Formula, System, Method, Result
the gas-phase reaction BCl2(dmp) → BCl2 + dmp, dmp: 3-dimethylaminopropyl, PBE0-D3(BJ), "d_reactant(B-C), leaving ligand 1.603 angstrom; d_reactant(B-N), leaving ligand 1.652 angstrom; sum of Wiberg-Mayer bond orders to the leaving ligand 1.64; sum of Bader atomic charges over the leaving ligand in the reactant -0.54 e; vertical electronic dissociation energy (unrelaxed fragments) 656 kJ mol⁻¹"
gas-phase reaction BH2(iPr) → BH2 + iPr, -, PBE0-D3(BJ), "d_reactant(B-C), leaving ligand 1.546 angstrom; sum of Wiberg-Mayer bond orders to the leaving ligand 1.06; relaxed force constant of the cleaved bond, before cleavage 355 N/m; sum of Bader atomic charges over the leaving ligand in the reactant -0.65 e; vertical electronic dissociation energy (unrelaxed fragments) 464 kJ mol⁻¹"